Simulation summary

r2SCAN run on CuKS [Cmcm, #63] finished: electron band mass = 0.20 mₑ
LC-ωPBE run on AgNaI6 [P-1, #2], +0.75% biaxial strain in the (001) plane (remark: doubtful: it relaxed to a cell whose proportions differ from the given one's by over 8%) finished: theoretical VBM–CBM gap = 5.4 eV
r2SCAN run on Cd3GeS3Te [Amm2, #38], -4.5% biaxial strain in the (001) plane finished: theoretical E_g (direct) = 1.655 eV
PBEsol run on BiIn2YTe4 [P2/m, #10] finished: volume = 32 Å^3/atom
HISS+SOC run on CH3Br [P21/c] finished: theoretical VBM–CBM gap = 6.2 eV
HSE03 run on SrMoO3 [Imma] finished: volume = 12 Å^3/atom
HSEsol run on Mn2Se3 [R-3, #148] finished: theoretical VBM–CBM gap = 0.0 eV
PBEsol run on PdNiRh4Zr2 [Cmmm, #65] finished: theoretical VBM–CBM gap = 0.0 eV
LDA run on LiGe2 [R-3m, #166], +3% uniaxial strain along [0001] finished: volume = 19 Å^3/atom
r2SCAN run on La2AsTe [P63/mmc, #194] finished: DOS near E_F (about ±0.2 eV) = 0.522 states/eV per atom, G_H = 34.57 GPa, Hill-averaged Young's modulus = 87.60 GPa, elastic stiffness coefficient c11 = 96.62 GPa, elastic stiffness coefficient c12 = 39.61 GPa, elastic stiffness coefficient c13 = 46.70 GPa
PBEsol run on TiSi [Cmmm, #65], +0.5% uniaxial strain along [001] finished: lowest q = 0 optical phonon frequency ν_opt (minus sign if imaginary) = 149.8 cm⁻¹
r2SCAN run on Pt3RuHf2Si4 [P-4m2, #115], at 15 GPa finished: DOS near E_F (about ±0.2 eV) = 0.308 states/eV per atom